Simulation summary

When a substitutional Ga impurity at the Al site in B2 AlFe (1 in 16) is calculated with r2SCAN (remark: doubtful: the cells may be in different spin or electronic states, so their differences needn't come from the stated change), the average DOS within approximately ±0.4 eV of the Fermi level is 0.625 states/eV per atom, the spin polarization ratio near the Fermi energy is -33.36 %, the net μ_spin per cell is 10.69 Bohr magnetons and the max. atomic spin moment ms is 2.033 Bohr magnetons.
When Ni3AgY2Ge4 (C222) is calculated with r2SCAN, the average DOS within approximately ±0.4 eV of the Fermi level is 0.450 states/eV per atom.